Task: estimate the DD-PBE0 on HSE06 geometries result for the C(N)-Mg(Al) associate in AlN (spin-1/2 center with charge +1 and roughly C1 symmetry) (remark: this charge is never the stable one).
Answer: total net spin on aluminum atoms 0.09 electrons, total net spin on carbon atoms 0.66 electrons, total net spin on magnesium atoms 0.04 electrons and total net spin on nitrogen atoms 0.21 electrons

Task: estimate the HSE06 result for N on O's site next to Zr on Al's site in alpha-Al2O3 in R-3c (charge -1, spin 1/2, about C1 symmetry).
Answer: total net spin on aluminum atoms 0.04 electrons, total net spin on nitrogen atoms 0.00 electrons, total net spin on oxygen atoms 0.27 electrons and total net spin on zirconium atoms 0.69 electrons